Computed values

ZrSi (zirconium monosilicide) [Cmcm, orthorhombic], carbon at the silicon position; DFT (r2SCAN) (remark: not checked against measurements); defect formation energy relative to the lowest-energy C site at the Zr-rich limit where a native defect becomes spontaneous 0.00 eV; defect formation energy relative to the lowest-energy C site at the Si-rich limit where a native defect becomes spontaneous 1.88 eV; defect formation energy relative to the lowest-energy C site, with chemical potentials halfway between their extremes 0.00 eV
low-density non-crystalline InGaZnO$_4$ (mass density 5.53 g/cm³), O atom (bonded to 1 In, 1 Ga and 2 Zn; 3.82 Å from the defect) at interstitial H (charge -1; as H on metal; nearest metals Zn at 1.7 Å, Zn at 1.9 Å, Zn at 2.1 Å, Ga at 2.7 Å and Zn at 2.7 Å); HSE06 on r2SCAN geometries (remark: such values missed their lab check; a learned potential made the glass; usually not the lowest form at this charge); nuclear quadrupole coupling constant C_Q of ¹⁷O -2.38 MHz
4-atom iridium nucleus on the surface of monolayer MoSe$_2$, unreacted with the surface; rev-vdW-DF2 (remark: the same calculation in r2SCAN+rVV10 missed its lab check); energy of the heaped or upright form less the flat-lying form -0.96 eV
α-quartz silicon dioxide, boron at the silicon position adjacent to magnesium at the silicon position, charge -2, spin 1/2, about C1 symmetry; r2SCAN on HSE06 geometries; spin population summed over all B atoms -0.01 electrons; spin population summed over all Mg atoms 0.00 electrons; spin population summed over all O atoms 1.02 electrons; spin population summed over all Si atoms 0.00 electrons
zinc-blende GaP [F-43m], interstitial F, charge -1, no free-carrier scattering, 1e20 defects/cm³; HSE06 (partly with r2SCAN force constants) + T-matrix and Boltzmann transport (remark: the same calculation in r2SCAN missed its lab check on dopants that give free carriers; the defect's scattering is probably a little low); κ$_L$ (300 K, massless defect, IFC perturbation only) 51.6 W/m·K
the bcc Mo(110) / about 7 Å of melt-quenched MoO2 / fcc Rh(111) junction, the lowest in energy of 3 small samples, listed from the bottom up, matched at 14:15 surface cells, strained by up to 1.7%, each crystal's close-packed rows turned from the last one's by 11°; PBEsol + Landauer transport (remark: the same calculation in r2SCAN missed its lab check on sharp joins of pure metals; a learned potential made the glass; its magnetic state is unsure); RA product 7.30 fΩ m²; mean electron reflectivity seen from the lower Mo 89.7 %; mean probability of electron backscattering into the upper Rh for incidence from that side 94.2 %; Landauer–Büttiker conductance per unit area 0.1260 ×10¹⁵ S/m²
Ru (ruthenium metal) [P6$_3$/mmc, hexagonal], isolated [10$\bar{1}$0] nanowire with a diameter of 0.47 nm, made, 6 atoms per repeat; DFT (r2SCAN) (remark: magnetic here, unlike the bulk, perhaps spuriously; another spin state competes; a lower magnetic state may have been missed); maximum atomic magnetic moment 1.08 μ_B; algebraically smallest magnetic moment on any atom (largest moment defined as positive) 0.52 μ_B; net total of the atom-resolved magnetic moments (6-atom cell) 5.36 μ_B
reaction [VCl$_5$(H$_2$O)] (octahedral, singlet) → [VCl$_5$] (trigonal bipyramidal, singlet) in water, balanced by liquid water; LC-ωPBE-D3(BJ)/SMD//B3LYP-D4 with no outer waters (remark: not checked against measurements); standard free energy change ΔG° at 25 °C 12.5 kJ/mol
amorphous multicomponent oxide with In, Ga and Zn cations in a mole ratio of 1:3:2, Zn atom (neighbours O at 1.97, 1.97, 2.01 and 2.04 Å; nearest metal Zn at 3.02 Å; 2.65 Å from the defect) at an O vacancy (charge +2; the missing O was bonded to 1 In, 1 Ga and 1 Zn; nearest metals In at 2.2 Å, Ga at 2.5 Å, Zn at 2.7 Å, Zn at 3.0 Å and Ga at 3.8 Å); LAK on r2SCAN geometries (remark: such values missed their lab check; a learned potential made the glass; includes a lasting rearrangement of the glass; the sign means little, as η is near 1); zinc-67 quadrupolar coupling C_Q -8.6 MHz; electric field gradient asymmetry parameter 0.92
the transition state of the gas-phase ligand exchange TaCl5 + Si2H6 → TaHCl4 + SiH3SiH2Cl, singlet path; ωB97X-D3(BJ); modulus of the imaginary frequency ω‡ 160 cm^-1; length of the additional Ta-Si bond between the two reactants 3.22 Å; bond order (Mayer) of the additional Ta···Si bonding interaction between the reactants 0.17; Hirshfeld fragment charge (first reactant) 0.02 e
amorphous multicomponent oxide with In, Ga and Zn cations in a mole ratio of 2:1:1, O atom (bonded to 1 In and 2 Ga; 3.16 Å from the defect) at an O vacancy (charge +2; the missing O was bonded to 1 In, 1 Ga and 2 Zn; nearest metals Zn at 1.9 Å, In at 2.4 Å, Zn at 2.8 Å, Ga at 2.8 Å and Ga at 3.6 Å); DFT (r2SCAN) (remark: not checked against measurements; a learned potential made the glass; includes a lasting rearrangement of the glass; without the cell's charged background, about 0.2 eV higher per unit of positive charge; with the core hole its sign may differ); initial-state chemical shift of the O 1s binding energy from its mean in the defect-free film 0.69 eV; O 1s binding energy shift without final-state effects, relative to the same atom in the absence of the defect 0.25 eV
gas-phase dissociation MoO(NMe2) → Mo(NMe2) + O; PBE0-D3(BJ)//ωB97X-D3(BJ) (remark: not checked against measurements); BDE(0 K) 6.45 eV